{"formula": "monoclinic PuRb3Se6Y2", "sg": "#12", "xc": "r2SCAN+rVV10", "total magnetic moment per atom [μB/atom]": 0.42}